First-principles data

At the DFT-LDA level, ScTaCr4 (space group F-43m) shows an electronic DOS in a window of about ±0.4 eV centered on the Fermi energy of 0.688 states/eV per atom.
At the r2SCAN meta-GGA level, Sr4Ni2Pt6Si3Ge5 (space group Fmm2) shows an electronic DOS in a window of about ±0.4 eV centered on the Fermi energy of 0.494 states/eV per atom and an excess enthalpy over a mechanical mixture of P-4m2 Sr2NiPt3Si4 and P-4m2 Sr2NiPt3Ge4 of -0.177 meV atom⁻¹.
According to GGA-PBEsol, an yttrium substitutional on hafnium (next to 12 Fe, 3 Hf and 1 Ta) in Hf2ZrTaFe8 (space group No. 156) (Y doping level: 16.7%) has an electronic DOS in a window of about ±0.4 eV centered on the Fermi energy of 1.085 states/eV per atom, an electron spin polarization in an energy window around EF of -10.78 %, a M_tot per cell of 31.79 μB and a maximum spin magnetic moment on a single atom of 1.624 μB.
According to r2SCAN meta-GGA, Mo3Cr (space group No. 223) has an electronic DOS in a window of about ±0.4 eV centered on the Fermi energy of 0.674 states/eV per atom.
According to r2SCAN+rVV10, a neutral S-on-As antisite in NiAsS (space group P213) (24-atom cell) has an electronic DOS in a window of about ±0.4 eV centered on the Fermi energy of 0.516 states/eV per atom.
At the GGA-PBEsol level, a neutral missing oxygen atom in Ti6Sn2O (space group No. 225) (calculated in a cell of 36 atoms) shows an electronic DOS in a window of about ±0.4 eV centered on the Fermi energy of 1.158 states/eV per atom.
At the r2SCAN meta-GGA level, ZrCoNiSn (space group No. 216) (remark: doubtful: a missing or small moment may come from starting with too little spin, or none) shows an electronic DOS in a window of about ±0.4 eV centered on the Fermi energy of 0.899 states/eV per atom.
At the r2SCAN+rVV10 level, neutral nitrogen in an interstitial position in FeIr4ZnGa2 (space group No. 123) (calculated in a cell of 32 atoms) shows an electronic DOS in a window of about ±0.4 eV centered on the Fermi energy of 0.247 states/eV per atom, an electron spin polarization in an energy window around EF of 13.27 %, a M_tot per cell of 16.46 μB and a maximum spin magnetic moment on a single atom of 3.410 μB.
According to GGA-PBEsol, Si substituting for Al in Sr3TaAl2O9 (space group P-3m1) (1 in 6) has an electronic DOS in a window of about ±0.4 eV centered on the Fermi energy of 0.306 states/eV per atom.
According to r2SCAN meta-GGA, Se substituting for C (next to 6 Ta) in Ta2Nb3C2N3 (space group P3m1) (1 in 8) has an electronic DOS in a window of about ±0.4 eV centered on the Fermi energy of 0.388 states/eV per atom.
According to HSE06 hybrid DFT, MnAu6Ag2 (space group No. 12) has an electronic DOS in a window of about ±0.4 eV centered on the Fermi energy of 0.237 states/eV per atom, an electron spin polarization in an energy window around EF of 0.02 % and a maximum spin magnetic moment on a single atom of 4.596 μB.
At the HSE06 hybrid DFT level, Zn substituting for Au in CaPd2Au4 (space group I4/mmm) (1 in 16) shows an electronic DOS in a window of about ±0.4 eV centered on the Fermi energy of 0.239 states/eV per atom.
According to MS0, Ag substituting for Au in Mg2YAu2 (space group I4/mmm) (1 in 10) has an electronic DOS in a window of about ±0.4 eV centered on the Fermi energy of 0.505 states/eV per atom.
According to DFT-LDA, a platinum substitutional on iridium in UIr2Ge2 (space group No. 139) (substituted fraction x = 1/10) (remark: not the ground state) has an electronic DOS in a window of about ±0.4 eV centered on the Fermi energy of 1.599 states/eV per atom, an electron spin polarization in an energy window around EF of 63.33 %, a M_tot per cell of 10.75 μB and a maximum spin magnetic moment on a single atom of 1.898 μB.
According to GGA-PBEsol, GdNiPd3In (space group No. 160) has an electronic DOS in a window of about ±0.4 eV centered on the Fermi energy of 0.619 states/eV per atom, an electron spin polarization in an energy window around EF of -3.35 % and a maximum spin magnetic moment on a single atom of 6.971 μB.
According to HSE06 hybrid DFT, F substituting for O in rutile VO2 (space group P42/mnm) (1 in 16) has an electronic DOS in a window of about ±0.4 eV centered on the Fermi energy of 0.005 states/eV per atom, a M_tot per cell of 9 μB and a maximum spin magnetic moment on a single atom of 1.204 μB.
According to rev-vdW-DF2, a tantalum substitutional on hafnium (site 2 of 3) in Hf3S4Te2 (space group No. 156) (substituted fraction x = 1/12) has an electronic DOS in a window of about ±0.4 eV centered on the Fermi energy of 0.289 states/eV per atom.
At the rVV10 level, V3Te2 (space group No. 139) shows an electronic DOS in a window of about ±0.4 eV centered on the Fermi energy of 0.757 states/eV per atom.
At the r2SCAN meta-GGA level, a gold substitutional on platinum in BaMgPt2Zn (space group No. 119) (substituted fraction x = 1/10) shows an electronic DOS in a window of about ±0.4 eV centered on the Fermi energy of 0.357 states/eV per atom.
At the r2SCAN meta-GGA level, a neutral C vacancy (site 2 of 3) in NbTi5C6 (space group P-3m1) (48-atom cell) shows an electronic DOS in a window of about ±0.4 eV centered on the Fermi energy of 0.229 states/eV per atom.
According to r2SCAN+rVV10+SOC, I substituting for Te in HfTaSe3Te (space group P3m1) (1 in 4) has an electronic DOS in a window of about ±0.4 eV centered on the Fermi energy of 0.328 states/eV per atom.
At the r2SCAN meta-GGA level, an yttrium substitutional on calcium in CaPd2Ga3 (space group No. 191) (substituted fraction x = 1/6) shows an electronic DOS in a window of about ±0.4 eV centered on the Fermi energy of 0.403 states/eV per atom.
According to r2SCAN meta-GGA, a neutral missing molybdenum atom (site 2 of 4) in Nb2Mo3 (space group No. 123) (calculated in a cell of 40 atoms) has an electronic DOS in a window of about ±0.4 eV centered on the Fermi energy of 0.653 states/eV per atom.
At the DFT-LDA level, a neutral Al-on-Pt antisite in Pt2CuAl6 (space group Immm) (36-atom cell) shows an electronic DOS in a window of about ±0.4 eV centered on the Fermi energy of 0.361 states/eV per atom.